Calculations on ordered InP$_{0.6}$Sb$_{0.4}$ (space group Cm) with HSE yield a calculated highest occupied to lowest unoccupied eigenvalue gap of 0.085 eV.

With HSE, we obtain for the point defect Sb$_\text{W}$ (next to 6 Se) in a sheet of ordered WSe$_{1.75}$S$_{0.25}$ (x_Sb = 8.33%) (remark: doubtful: the k-mesh, or the interpolation on it, may be too coarse) a calculated highest occupied to lowest unoccupied eigenvalue gap of 0.436 eV.

Calculations on L12 Pd3Sn (space group Pm-3m) with mBJ yield a calculated highest occupied to lowest unoccupied eigenvalue gap of 0.000 eV.

Calculations on the point defect N$_\text{Se}$ (next to 3 Mo) in ordered Mo$_{0.5}$W$_{0.5}$SSe (space group P3m1) (1 of 8 replaced) with PBE+D3(BJ) yield a calculated highest occupied to lowest unoccupied eigenvalue gap of 0.000 eV.